θ-Al2O3 (space group C2/m), pair made of a substitutional Hf impurity at the Al site and a substitutional Mg impurity at the Al site, charge +1, spin 1/2, on the Al site with 6 O at a mean 1.93 Å and the Al site with 6 O at a mean 1.93 Å, about C1 symmetry, nucleus: O with 2 Al at 1.73 Å and 1 Mg at 1.97 Å, 2.9 Å from the atom with the most spin
functional: r²SCAN on HSE06 geometries
remark: HSE06, which gave the structure, may spread the hole too far; in a test radical the isotropic part was over 25% off the all-electron value
¹⁷O hyperfine coupling (Axx + Ayy + Azz)/3: -5.74 MHz
¹⁷O anisotropic hfi parameter (A∥ − a)/2: -7.44 MHz

monoclinic HfO2 (space group P21/c), Si on Hf's site next to interstitial N, charge +2, spin 1/2, about C1 symmetry, nucleus: O with 1 Si at 1.64 Å and 2 Hf at 2.08 to 2.15 Å, 2.68 Å from the atom with the most spin
functional: PBEsol on HSE06 geometries
¹⁷O hyperfine coupling (Axx + Ayy + Azz)/3: -3.61 MHz
¹⁷O anisotropic hfi parameter (A∥ − a)/2: -2.80 MHz
oxygen-17 quadrupole coupling constant (QCC): -3.02 MHz
spin density integrated over the atom's Voronoi cell: 0.016 electrons

m-ZrO2, substitutional Au impurity at the Zr site, charge -2, spin 1/2, about C1 symmetry, nucleus: O with 2 Zr at 1.98 to 2.12 Å and 1 Au at 2.06 Å, 2.06 Å from the atom with the most spin
functional: DD-PBE0 on HSE06 geometries
¹⁷O hyperfine coupling (Axx + Ayy + Azz)/3: -59.1 MHz
¹⁷O anisotropic hfi parameter (A∥ − a)/2: -14.6 MHz
oxygen-17 quadrupole coupling constant (QCC): -4.12 MHz
spin density integrated over the atom's Voronoi cell: 0.090 electrons